* bare wurtzite ZnO(10-10), ordered monolayer of the phosphonic acid C6H6F9O3P (R-PO(OH)2 → RPO3H* + H*, R = 1H,1H,2H,2H-perfluorohexyl, H* on a surface anion), 1.99 molecules per nm², 1 per cell: BEEF-vdW on rev-vdW-DF2 geometries (remark: this kind of calculation missed its lab check; such changes were mostly too negative) coating-induced vacuum level shift without band bending -0.11 eV
* bare SnO$_2$(110) in the rutile structure, ordered monolayer of the carboxylic acid C12H24O2 (R-COOH → RCOO* + H*, R = undecyl, H* on a surface anion), 3.11 molecules per nm², 2 per cell: rev-vdW-DF2 (remark: this kind of calculation missed its lab check; sensitive to the slab's thickness; such changes were mostly too negative) coating-induced vacuum level shift without band bending -1.74 eV
* clean platinum (111) surface, ordered monolayer of the alcohol C4H10O (R-OH → RO* + ½ H2, R = butyl), 5 molecules per nm², 1 per cell: r²SCAN+rVV10 on rev-vdW-DF2 geometries (remark: this kind of calculation missed its lab check; such changes were mostly too negative) work function shift ΔΦ on coating -1.23 eV
* 4H-SiC(0001), with one OH on each top Si atom, ordered monolayer of the aminosilane C15H36N2Si (O-H* + R-SiMe2(NMe2) → O-SiMe2R* + HNMe2, R = 11-aminoundecyl), 3.05 molecules per nm², 1 per cell: rev-vdW-DF2 (remark: this kind of calculation missed its lab check; on the hexagonally stacked one of this polytype's two terraces; such changes were mostly too negative; the uncoated slab has two close forms, which differ in work function) coating-induced vacuum level shift without band bending -0.60 eV
* pristine TiN(100), ordered monolayer of the sulfonic acid C18H38O3S (R-SO3H → RSO3* + ½ H2, R = octadecyl), 3.74 molecules per nm², 1 per cell: r²SCAN+rVV10 on rev-vdW-DF2 geometries (remark: this kind of calculation missed its lab check; such changes were mostly too negative) work function shift ΔΦ on coating 1.22 eV
* clean rhodium (111) surface, ordered monolayer of the alkyne C10H18 (R-C≡CH → RCC* + ½ H2, R = octyl), 4.02 molecules per nm², 1 per cell: BEEF-vdW on rev-vdW-DF2 geometries (remark: this kind of calculation missed its lab check; such changes were mostly too negative) work function shift ΔΦ on coating -1.33 eV
* pristine (0001) face of the α polymorph of Al$_2$O$_3$, ordered monolayer of the carboxylic acid C7H5F9O2 (R-COOH → RCOO* + H*, R = 1H,1H,2H,2H-perfluorohexyl, H* on a surface anion), 2.56 molecules per nm², 1 per cell: optB88-vdW on rev-vdW-DF2 geometries (remark: this kind of calculation missed its lab check; such changes were mostly too negative; includes a rearrangement of the surface) coating-induced vacuum level shift without band bending -0.64 eV
* pristine GaN(10-10), ordered monolayer of the phosphonic acid C11H23O3P (R-PO(OH)2 → RPO3H* + H*, R = undec-10-enyl, H* on a surface anion), 2.43 molecules per nm², 2 per cell: rev-vdW-DF2 (remark: this kind of calculation missed its lab check; such changes were mostly too negative; protons moved, so the layer isn't quite the equation's product) coating-induced vacuum level shift without band bending 0.93 eV
* bare m-ZrO$_2$(001) surface, ordered monolayer of the alcohol C10H5F17O (R-OH → RO* + H*, R = 1H,1H,2H,2H-perfluorodecyl, H* on a surface anion), 2.48 molecules per nm², 2 per cell: rev-vdW-DF2 (remark: this kind of calculation missed its lab check; such changes were mostly too negative; the surface may rebuild to a lower form) coating-induced vacuum level shift without band bending -0.47 eV
* clean gold (111) surface, ordered monolayer of the carboxylic acid C7H6O2 (R-COOH → RCOO* + ½ H2, R = phenyl), 4.58 molecules per nm², 2 per cell: BEEF-vdW on rev-vdW-DF2 geometries (remark: this kind of calculation missed its lab check; such changes were mostly too negative; without the herringbone reconstruction) work function shift ΔΦ on coating -0.85 eV
* clean silver (111) surface, ordered monolayer of the phosphonic acid C6H6F9O3P (R-PO(OH)2 → RPO3H* + ½ H2, R = 1H,1H,2H,2H-perfluorohexyl), 3.47 molecules per nm², 1 per cell: r²SCAN+rVV10 on rev-vdW-DF2 geometries (remark: this kind of calculation missed its lab check; such changes were mostly too negative) work function shift ΔΦ on coating 1.24 eV
* pristine AlN(10-10), ordered monolayer of the phosphonic acid C6H6F9O3P (R-PO(OH)2 → RPO3H* + H*, R = 1H,1H,2H,2H-perfluorohexyl, H* on a surface anion), 2.16 molecules per nm², 1 per cell: r²SCAN+rVV10 on rev-vdW-DF2 geometries (remark: this kind of calculation missed its lab check; such changes were mostly too negative; protons moved, so the layer isn't quite the equation's product) coating-induced vacuum level shift without band bending 1.36 eV
* clean iridium (111) surface, ordered monolayer of the sulfonic acid C12H26O3S (R-SO3H → RSO3* + ½ H2, R = dodecyl), 4.49 molecules per nm², 2 per cell: BEEF-vdW on rev-vdW-DF2 geometries (remark: this kind of calculation missed its lab check; such changes were mostly too negative) work function shift ΔΦ on coating -1.80 eV
* bare Pd(111), ordered monolayer of the thiol C6H6S (R-SH → RS* + ½ H2, R = phenyl), 5.09 molecules per nm², 2 per cell: rev-vdW-DF2 (remark: this kind of calculation missed its lab check; r2SCAN+rVV10's magnetism here may be an artefact; such changes were mostly too negative) work function shift ΔΦ on coating -2.25 eV
* pristine RuAl(110), ordered monolayer of the sulfonic acid C4H10O3S (R-SO3H → RSO3* + ½ H2, R = butyl), 3.99 molecules per nm², 1 per cell: BEEF-vdW on rev-vdW-DF2 geometries (remark: this kind of calculation missed its lab check; r2SCAN+rVV10's magnetism here may be an artefact; such changes were mostly too negative) work function shift ΔΦ on coating -0.48 eV
* clean copper (111) surface, ordered monolayer of the phosphonic acid C2H7O3P (R-PO(OH)2 → RPO3H* + ½ H2, R = ethyl), 5.21 molecules per nm², 2 per cell: rev-vdW-DF2 (remark: this kind of calculation missed its lab check; such changes were mostly too negative) work function shift ΔΦ on coating -1.12 eV
* clean nickel (111) surface, ordered monolayer of the alcohol C10H5F17O (R-OH → RO* + ½ H2, R = 1H,1H,2H,2H-perfluorodecyl), 2.4 molecules per nm², 1 per cell: BEEF-vdW on rev-vdW-DF2 geometries (remark: this kind of calculation missed its lab check; such changes were mostly too negative) work function shift ΔΦ on coating -0.63 eV
* bare WC(0001), ending in W, ordered monolayer of the amine C12H27N (R-NH2 → RNH2*, R = dodecyl), 3.9 molecules per nm², 2 per cell: optB88-vdW on rev-vdW-DF2 geometries (remark: this kind of calculation missed its lab check; such changes were mostly too negative; noisy by about 0.05 eV) work function shift ΔΦ on coating -2.60 eV
* bare Al(111), ordered monolayer of the thiol C11H22S (R-SH → RS* + ½ H2, R = undec-10-enyl), 4.15 molecules per nm², 2 per cell: BEEF-vdW on rev-vdW-DF2 geometries (remark: this kind of calculation missed its lab check; such changes were mostly too negative; a thicker slab binds a little more weakly) work function shift ΔΦ on coating -0.45 eV
* bare NiAl(110), ordered monolayer of the phosphonic acid C10H6F17O3P (R-PO(OH)2 → RPO3* + H2, R = 1H,1H,2H,2H-perfluorodecyl), 3.46 molecules per nm², 2 per cell: BEEF-vdW on rev-vdW-DF2 geometries (remark: this kind of calculation missed its lab check; such changes were mostly too negative) work function shift ΔΦ on coating 0.31 eV
* pristine MgO(100), ordered monolayer of the carboxylic acid C9H18O2 (R-COOH → RCOO* + H*, R = octyl, H* on a surface anion), 4.55 molecules per nm², 2 per cell: rev-vdW-DF2 (remark: this kind of calculation missed its lab check; such changes were mostly too negative) coating-induced vacuum level shift without band bending 0.98 eV
* bare Ru(10-10), ordered monolayer of the phosphonic acid C4H11O3P (R-PO(OH)2 → RPO3H* + ½ H2, R = butyl), 3.49 molecules per nm², 2 per cell: optB88-vdW on rev-vdW-DF2 geometries (remark: this kind of calculation missed its lab check; such changes were mostly too negative; noisy by about 0.05 eV) work function shift ΔΦ on coating -1.36 eV
* bare Nb(110), ordered monolayer of the phosphonic acid C6H7O3P (R-PO(OH)2 → RPO3H* + ½ H2, R = phenyl), 3.72 molecules per nm², 2 per cell: rev-vdW-DF2 (remark: this kind of calculation missed its lab check; such changes were mostly too negative; a ring has leant over, and binds through its carbons; a proton has passed between the heads, so the equation gives their average form) work function shift ΔΦ on coating -1.19 eV
* pristine TiC(100), ordered monolayer of the thiol C6H6S (R-SH → RS* + ½ H2, R = phenyl), 3.06 molecules per nm², 2 per cell: rev-vdW-DF2 (remark: this kind of calculation missed its lab check; such changes were mostly too negative) work function shift ΔΦ on coating -1.44 eV
* bare β-Ga2O3(010), ordered monolayer of the carboxylic acid C19H38O2 (R-COOH → RCOO* + H*, R = octadecyl, H* on a surface anion), 1.46 molecules per nm², 1 per cell: r²SCAN+rVV10 on rev-vdW-DF2 geometries (remark: this kind of calculation missed its lab check; such changes were mostly too negative) coating-induced vacuum level shift without band bending -1.29 eV
* bare TiO$_2$(110) in the rutile structure, ordered monolayer of the amine C4H11N (R-NH2 → RNH2*, R = butyl), 2.61 molecules per nm², 1 per cell: r²SCAN+rVV10 on rev-vdW-DF2 geometries (remark: this kind of calculation missed its lab check; sensitive to the slab's thickness; such changes were mostly too negative) coating-induced vacuum level shift without band bending -2.02 eV
* α-quartz SiO2(10-10) with 7.6 vicinal silanols per nm², ordered monolayer of the aminosilane C10H17NSi (O-H* + R-SiMe2(NMe2) → O-SiMe2R* + HNMe2, R = phenyl), 2.55 molecules per nm², 2 per cell: optB88-vdW on rev-vdW-DF2 geometries (remark: this kind of calculation missed its lab check; such changes were mostly too negative) coating-induced vacuum level shift without band bending -1.14 eV
* bare tetragonal SrTiO3(001), TiO2-ended, ordered monolayer of the phosphonic acid C8H19O3P (R-PO(OH)2 → RPO3H* + H*, R = octyl, H* on a surface anion), 2.2 molecules per nm², 2 per cell: rev-vdW-DF2 (remark: this kind of calculation missed its lab check; such changes were mostly too negative) coating-induced vacuum level shift without band bending -0.67 eV
* pristine RuO$_2$(110), ordered monolayer of the sulfonic acid C4H10O3S (R-SO3H → RSO3* + H*, R = butyl, H* on a surface anion), 2.55 molecules per nm², 1 per cell: r²SCAN+rVV10 on rev-vdW-DF2 geometries (remark: this kind of calculation missed its lab check; r2SCAN+rVV10's magnetism here may be an artefact; such changes were mostly too negative; without spin, though the layer may be magnetic) work function shift ΔΦ on coating -0.15 eV
* bare θ-TaN(0001), ending in Ta, ordered monolayer of the carboxylic acid C19H38O2 (R-COOH → RCOO* + ½ H2, R = octadecyl), 5.38 molecules per nm², 2 per cell: optB88-vdW on rev-vdW-DF2 geometries (remark: this kind of calculation missed its lab check; such changes were mostly too negative; noisy by about 0.05 eV; a carboxylate has bent over, and binds through its carbon too) work function shift ΔΦ on coating -1.64 eV
* bare CoSi2(111), ending in a Si-Co-Si trilayer, ordered monolayer of the phosphonic acid C6H7O3P (R-PO(OH)2 → RPO3H* + ½ H2, R = phenyl), 4.1 molecules per nm², 2 per cell: rev-vdW-DF2 (remark: this kind of calculation missed its lab check; such changes were mostly too negative; a proton has passed between the heads, so the equation gives their average form; includes a rearrangement of the surface) work function shift ΔΦ on coating -2.79 eV